Simulation summary

In experiments on HfTiO4 (orthorhombic, Pbcn), the optical gap is 3.42 eV (film, as deposited, indirect allowed transition, XPS Hf:Ti 0.48:0.52, optical absorption). Within PBE, hafnium titanate (space group I4_1/a) is found to have a theoretical band gap of 3.26 eV.